Q: What does MACE-MPA-0 (machine-learned potential) give for monoclinic lead mercury selenide (Pb3Hg2Se5) (space group C2/m, No. 12)?
A: The lowest ω_opt(Γ) (< 0 if imaginary) is -41.00 cm^-1.

Q: What does GGA-PBEsol give for cubic Cd-In compound Cd3In (space group Pm-3m, No. 221)?
A: The lowest ω_opt(Γ) (< 0 if imaginary) is 61.45 cm^-1.

Task: estimate the PET-OMAD-S (machine-learned potential) result for Sc4GaAl3N8 (space group Pm).
Answer: lowest ω_opt(Γ) (< 0 if imaginary) 107.4 cm^-1

Q: What does PET-OMat-S (machine-learned potential) give for monoclinic iron cobalt nickel boride (FeCo2NiB4) (space group Pm, No. 6)?
A: The lowest ω_opt(Γ) (< 0 if imaginary) is 185.1 cm^-1.

Q: What does Stillinger-Weber (force field) give for hexagonal cadmium zinc selenide (CdZnSe2) (space group P63mc, No. 186) (+3% (0001) biaxial strain)?
A: The lowest ω_opt(Γ) (< 0 if imaginary) is 40.52 cm^-1.

Q: What does PET-OMat-S (machine-learned potential) give for hexagonal chromium germanide (Cr3Ge2) (space group P-6m2, No. 187)?
A: The lowest ω_opt(Γ) (< 0 if imaginary) is 109.2 cm^-1.

Q: What does SevenNet-0 (machine-learned potential) give for L12 PtFe3 (space group Pm-3m)?
A: The lowest ω_opt(Γ) (< 0 if imaginary) is 78.24 cm^-1.

Q: What does PET-OMAD-S (machine-learned potential) give for rhombohedral titanium molybdenum nitride (TiMoN2) (space group R-3m, No. 166)?
A: The lowest ω_opt(Γ) (< 0 if imaginary) is -72.65 cm^-1.

Task: estimate the GGA-PBEsol result for orthorhombic bismuth antimonate (space group Cmmm, No. 65).
Answer: lowest ω_opt(Γ) (< 0 if imaginary) 65.95 cm^-1, one-third of the trace of the high-frequency dielectric tensor 6.422 and directionally averaged long-wavelength refractive index 2.534

Task: estimate the CHGNet 0.3.0 (machine-learned potential) result for Ruddlesden-Popper Sr2ZrO4 (space group I4/mmm).
Answer: lowest ω_opt(Γ) (< 0 if imaginary) -136.6 cm^-1

Q: What does GGA-PBE give for NiAs-type scandium monotelluride (+3% biaxial strain parallel to (0001), zero out-of-plane strain)?
A: The lowest ω_opt(Γ) (< 0 if imaginary) is 108.1 cm^-1.

Task: estimate the PBE+D3(BJ) result for trigonal tin platinum sulfide (SnPt2S6) (space group P-31m, No. 162) (+1% (0001) biaxial strain).
Answer: lowest ω_opt(Γ) (< 0 if imaginary) 82.18 cm^-1